- Lu₂SnTe₄ [P2/c, no. 13]: r2SCAN+rVV10 net magnetic moment μ 0.0 μB per atom
- Sr₂GeTcO₆ [P2/c, no. 13]: DFT (r2SCAN) mean atomic volume 12 Å^3/atom
- Li₃MnFe₄O₈ [P4̄2m, no. 111]: DFT (r2SCAN) calculated Eg 0.0 eV
- RbBi [P2₁2₁2₁, no. 19]: HSE06+D3 net magnetic moment μ 0.0 μB per atom
- EuCuScS₃ [Cmcm, no. 63]: r2SCAN+rVV10 (remark: the magnetic order is undecided) largest local moment 6.79 Bohr magnetons, Js 0.00 T, min(E_non-FM) − EFM -1 meV per magnetic atom
- L12 LaTl₃, (110)-oriented surface: DFT (r2SCAN) surface energy per unit area 0.7 J/m²
- Hf₁₄Bi [R3̄, no. 148]: a learned potential, Reuss's bound at 300 K, on a structure that the potential relaxed and DFT didn't KR (300 K, MLIP) 103.5 GPa
- beta-Cu₂P₂O₇ [C2/m, no. 12]: DFT (PBE) ΔEf -1.6 eV atom⁻¹
- Ti₄F₉ [Pm3̄m, no. 221]: r2SCAN+U ρ_calc 4.29 g/cc, energy above the lowest-energy combination of other phases 197 meV/atom, D(EF) 0.78 per eV per atom
- LaYAl2O6 [R32]: hybrid DFT (HSE06) ΔEf -3.4 eV atom⁻¹
- MgNi2Be [P4/mmm]: DFT (r2SCAN) ρ_calc 5.64 g/cc, energy above the lowest-energy combination of other phases 70 meV/atom, crystal binding energy relative to isolated atoms 3.94 eV atom⁻¹, D(EF) 0.27 per eV per atom
- BaCaPb [Pnma, no. 62]: hybrid DFT (HSE06) calculated direct gap Eg^dir 0.65 eV
- CrRh₂O₄ [I4₁/amd, no. 141]: r2SCAN+U ΔEf -1.2 eV atom⁻¹
- TiIrCu [I4mm, no. 107]: DFT (PBE) ρ_calc 11.80 g/cc, energy above the lowest-energy combination of other phases 78 meV/atom, crystal binding energy relative to isolated atoms 5.87 eV atom⁻¹, D(EF) 0.22 per eV per atom
- Li5Ni2H13 [P4/mmm]: DFT (r2SCAN) ΔEf -0.2 eV atom⁻¹
- HBr2 [P21/c]: r2SCAN+rVV10 calculated Eg 2.5 eV
- NaMgAs [F-43m]: r2SCAN+rVV10 ρ_calc 2.99 g/cc, energy above the lowest-energy combination of other phases 82 meV/atom, crystal binding energy relative to isolated atoms 2.70 eV atom⁻¹
- CaTb₂Mg₂ [I4/mmm, no. 139]: DFT (PBE) ρ_calc 4.52 g/cc, energy above the lowest-energy combination of other phases 20 meV/atom, D(EF) 1.12 per eV per atom
- Y₆Se₁₁ [C222, no. 21]: DFT (r2SCAN) ρ_calc 5.77 g/cc, energy above the lowest-energy combination of other phases 22 meV/atom, crystal binding energy relative to isolated atoms 5.01 eV atom⁻¹, D(EF) 0.05 per eV per atom
- BNI [Aem2, no. 39]: hybrid DFT (HSE06) calculated direct gap Eg^dir 1.50 eV, calculated electronic band gap Eg with SOC included 1.37 eV
- Cs₂BeMn₂S₄ [P4₂/nnm, no. 134]: r2SCAN+rVV10 calculated direct gap Eg^dir 2.52 eV
- Hf₂RhPd₂Si₂ [Pbam, no. 55]: DFT (PBE) ΔEf -0.9 eV atom⁻¹
- W₂MoO₆ [P4₂/mnm, no. 136]: r2SCAN+U ρ_calc 8.81 g/cc, energy above the lowest-energy combination of other phases 8 meV/atom
- Hf₂S [P6₃/mmc, no. 194], compare: mixture: LDA against the same mixture energy above the competing phase assemblage in the local-density approximation 11 meV/atom